Calculated properties

We ran HSE06 on tetragonal ordered Ba0.8Sr0.2O [I4/m] (shear strain of +2.25% between the [110] and [001] directions) and found that its computed Eg (direct) is 3.486 eV. We ran r2SCAN+rVV10 on rhombohedral In2SnS2Te2 [R3m] and found that its D_calc is 5.877 g/cm³, its average nearest-neighbor distance ⟨dNN⟩ is 2.792 Å, its cell length a is 4.059 Å, its unit-cell edge length c is 39.66 Å and its average In-site bond length (6 nearest neighbors) is 2.807 Å. We ran PBEsol on monoclinic Sn5GeSi3C3 [Cm] ((010) plane strained biaxially by +1%) and found that its wavenumber of the lowest-lying optical phonon at the Brillouin zone centre (negative if imaginary) is 67.77 cm-1. We ran PBEsol on orthorhombic Al4InSbAs4 [Imm2] and found that its me* is 0.11 m₀.